First-principles data

near-interface V_Si in the Si(001)/SiO$_2$ system, interface model 3, 3.4 angstroms inside the silicon from interface 1 by DFT-r2SCAN (remark: one site in one model; one charge is only metastable; includes a wider rearrangement of the stack; the same calculation in HSE06 missed its lab check) → energy of the -1/-2 charge transition level above the valence-band maximum of silicon 1.03 eV
O vacancy near the interface of a HfO$_2$ and SiO$_2$ bilayer on Si(001), HfO$_2$ outermost, 2.7 Å into the amorphous SiO2 from interface 2, the first interface of SiO2 with HfO2, at a site bonded to 2 Si by DFT-r2SCAN (remark: one site in one model; one charge is only metastable; not converged with the cell's size; the same calculation in HSE06 missed its lab check) → energy of the +2/0 charge transition level above the valence-band maximum of silicon -0.27 eV